With r2SCAN meta-GGA, we obtain for Sr2Cu4Ga3Al in P-4m2 a real permittivity ε′ at 633 nm of -15 and an imaginary relative permittivity (2nk) at 633 nm of 16. With r2SCAN meta-GGA, we obtain for Sc<sub>6</sub>SeO<sub>12</sub> in R-3 a conduction-band effective mass parallel to the ab plane of 1.4 m_0 and an electron effective mass along the c axis of 4.9 m_0. With r2SCAN shifted to the HSE06 gap, we obtain for TlCaHfF<sub>7</sub> in Cmcm a refractive index along the a axis at 589 nm of 1.60, a n (E ∥ b, λ = 589 nm) of 1.61 and a refractive index at 589 nm for light polarized along c of 1.60. Calculations on Sc<sub>4</sub>RhGa<sub>2</sub>Al in R-3m with r2SCAN meta-GGA yield a cell volume per atom of 18.3 Å^3/atom. With r2SCAN meta-GGA, we obtain for Sc<sub>7</sub>Sn<sub>3</sub>C<sub>2</sub> in Cmmm an elastic constant C<sub>11</sub> of 209 GPa, an elastic constant C<sub>12</sub> of 41.5 GPa, an elastic constant C<sub>13</sub> of 42.2 GPa, an elastic constant C<sub>22</sub> of 149 GPa, an elastic constant C<sub>23</sub> of 35.5 GPa and an elastic constant C<sub>33</sub> of 223 GPa. With r2SCAN meta-GGA, we obtain for V2Ru5Si in Pbam a real permittivity ε′ at 633 nm of 10 and an imaginary relative permittivity (2nk) at 633 nm of 49. Calculations on Ca2Ir3PdSn4 in P-4m2 with r2SCAN meta-GGA yield a ΔH<sub>f</sub> of -0.54 eV/atom. Calculations on Sc<sub>3</sub>ZrSn<sub>2</sub>N<sub>2</sub> in P3m1 with r2SCAN meta-GGA yield a real permittivity ε′ at 633 nm of 1.9 and an imaginary relative permittivity (2nk) at 633 nm of 17. With r2SCAN meta-GGA, we obtain for ZrTiFe in Imma a ρ × λ (worst axis) of 28.8 ×10⁻¹⁶ Ω m² and a current spin polarisation P of 20 %. Calculations on CaPd<sub>3</sub> in I4/mmm with r2SCAN meta-GGA yield an interband ε<sub>2</sub> averaged over 800–2500 nm of 25. Calculations on ScHfGe in P4/nmm with r2SCAN meta-GGA yield a ρ × λ (worst axis) of 56.1 ×10⁻¹⁶ Ω m². Calculations on AgCuPO<sub>4</sub> in I-4 with r2SCAN meta-GGA yield an E above hull of 31 meV atom⁻¹, a cohesion energy of 4.54 eV/atom and a density of 4.94 g/cm³.